First-principles data

CdI2-type magnesium diiodide, ultrathin sheet, 4 ML
functional: PBE+D3(BJ)
electron affinity: 2.74 eV

wurtzite cadmium monosulfide (11-20) surface (P63mc), thickness t = 10.5 Å
functional: PBE0@PBE
electron affinity: 3.81 eV
experiment: CdS (P63mc): electron affinity = 4.5 eV (n-type)